Computed values

## glassy InGaZnO4, O atom (bonded to 1 Ga and 3 Zn; 3.87 Å from the defect) at interstitial H (charge -1; as a hydroxyl; nearest metals In at 2.6 Å, Zn at 2.6 Å, Ga at 2.7 Å, In at 2.7 Å and In at 2.7 Å)
DFT (r2SCAN) results
remark: such values missed their lab check; a learned potential made the glass; metals trap two of the electrons, and in HSE06 such forms are almost never as stable as charge +1
quadrupole coupling C_Q of ¹⁷O: -2.20 MHz
field-gradient asymmetry η: 0.69